Within GFN1-xTB (tight binding), α-Si3N4 [P31c] (+4.5% biaxial strain in the (11-20) plane) is found to have an energy relative to the unstrained cell of 48.46 meV/atom and a mean in-plane stress, positive in tension of 14.51 GPa.

Mg2Cd5STe6 [R3m] (+2.4% biaxial strain in the (0001) plane) was studied in B3LYP+SOC, where its calculated smallest direct gap equals 1.125 eV, its energy relative to the unstrained cell equals 8.341 meV/atom and its mean in-plane stress, positive in tension equals 1.551 GPa.

intermetallic Li2PdGa [F-43m] was studied in HISS, where its density of states within about 0.2 eV of the Fermi level equals 0.295 states/eV per atom and its mean Fermi velocity equals 10.73 10⁵ m/s.

Within GGA-PBEsol, Li4HgP2 (lithium mercury phosphide) [R-3m] is found to have a lowest optical phonon at the zone centre (negative if imaginary) of 32.57 cm⁻¹, a mean electronic relative permittivity of 7.111, a mean lattice thermal conductivity at 300 K of 4.538 W/(m K), a lattice thermal conductivity across the c axis at 300 K of 4.513 W/(m K), a lattice thermal conductivity along the c axis at 300 K of 4.589 W/(m K) and a mean lattice thermal conductivity at 300 K with a single isotope of each element of 4.600 W/(m K).

Within GGA-PBEsol, Sn3As2SeS5 [P1] (+1% biaxial strain in the (010) plane) is found to have a volume of 25.1 Å³ per atom.

Within GGA-PBEsol, A15 iron (-1.2% biaxial strain in the (001) plane) (remark: without LO-TO splitting) is found to have a highest zone-center phonon frequency of 386 cm⁻¹.

Within GGA-PBEsol, intermetallic BaCaAgBi [F-43m] is found to have a bulk modulus of 36 GPa.

Within r²SCAN, ordered TiPtS3.5Te0.5 [Cm] is found to have a mean distance from Ti to its 6 nearest neighbours of 2.472 Å.

B2PAs [P-4m2] (at 12 GPa) was studied in DSH, where its calculated band gap equals 1.76 eV.

Within HSE, SrMg2N2 [P-3m1] is found to have a calculated smallest direct gap of 2.925 eV.

Within PET-OMat-S (machine-learned potential), LaScO2Te [I4mm] is found to have a volume of 19.4 Å³ per atom.

Within GGA-PBEsol, Pd [Fm-3m] (+2.4% uniaxial strain along [110]) is found to have a resistivity at 300 K of 8.1 μΩ cm. Experimentally, unstrained Pd (Fm-3m) has a resistivity of 11 μΩ cm (bulk).

Sr2RhAuN (strontium rhodium gold nitride) [P4/mmm] was studied in PET-OMat-S (machine-learned potential), where its shear modulus (Hill average) equals 33.60 GPa, its Young's modulus (Hill average) equals 86.20 GPa, its elastic constant C11 equals 103.4 GPa, its elastic constant C12 equals 23.39 GPa, its elastic constant C13 equals 32.53 GPa and its elastic constant C33 equals 269.2 GPa.

Within r²SCAN, magnesiocoulsonite (MgV2O4) (+3% biaxial strain in the (001) plane, other dimensions held) (remark: not the ground state) is found to have a calculated band gap of 0.00 eV.

Within optB88-vdW, BaSrPtBr (barium strontium platinum bromide) [P2_1/m] is found to have a calculated band gap of 0.00 eV.

PbCd4Se5 (lead cadmium selenide) [Imm2] was studied in r²SCAN, where its lowest optical phonon at the zone centre (negative if imaginary) equals 18.49 cm⁻¹, its mean electronic relative permittivity equals 6.591 and its long-wavelength refractive index (mean over directions) equals 2.567.